Computed values

| crystal | functional | remark | log10 k_fwd (s⁻¹) at 200 °C | log10 k_fwd (s⁻¹) at 300 °C | log10 k_fwd (s⁻¹) at 400 °C | log10 of the reverse rate constant in s⁻¹ at 300 °C, per site at unit coverages | log10 of the reactive sticking coefficient at 300 °C |
|---|---|---|---|---|---|---|---|
| Cl-transfer step from adsorbed BH2Cl to the Mo(110) surface, BH2Cl* → BH2* + Cl* | harmonic transition-state theory on RPBE//rev-vdW-DF2 | the saddle has no imaginary mode on a rigid slab | 10.9 | 11.3 | 11.5 | 3.3 | 0.0 |